Calculated properties

With PBE+rVV10L, we obtain for cubic LaFeO$_{3}$ [Pm-3m, cubic] (remark: doubtful: it includes the strain energy of another functional's geometry) an E − E(R-3c) of 20.87 meV atom⁻¹. Calculations on cubic perovskite LaAlO$_{3}$ with PBE+D3 yield an E − E(R-3c) of 5.04 meV atom⁻¹. With PBEsol, we obtain for ilmenite-type LiNbO$_{3}$ an E − E(R-3c) of -3.64 meV atom⁻¹. With PBE, we obtain for Rh2O3(II)-type In$_{2}$O$_{3}$ (remark: doubtful: it includes the strain energy of another functional's geometry) an E − E(R-3c) of 20.95 meV atom⁻¹. Calculations on rhombohedral Al$_{2}$O$_{3}$ [R-3, rhombohedral] with LDA (remark: doubtful: it includes the strain energy of another functional's geometry) yield an E − E(R-3c) of 79.88 meV atom⁻¹. With LDA, we obtain for rhombohedral KBe$_{2}$BO$_{3}$F$_{2}$ [R32, rhombohedral] (R32 phase prior to relaxation) (remark: doubtful: it includes the strain energy of another functional's geometry) an E − E(R-3c) of 0.04 meV atom⁻¹. Calculations on orthorhombic LaInO$_{3}$ [Imma, orthorhombic] with PBEsol yield an E − E(R-3c) of -13.24 meV atom⁻¹. Calculations on LaGaO3 [Imma] with PBE (remark: doubtful: it includes the strain energy of another functional's geometry) yield an E − E(R-3c) of -0.67 meV atom⁻¹. Calculations on CuNbO3 [R-3] with r2SCAN yield an E − E(R-3c) of 25.79 meV atom⁻¹. With PBE+D3(BJ), we obtain for aluminium chloride [No. 150] (remark: doubtful: it includes the strain energy of another functional's geometry) an E − E(R-3c) of 93.97 meV atom⁻¹. Calculations on LuAlO3 [R3c] with PBE yield an E − E(R-3c) of -12.21 meV atom⁻¹.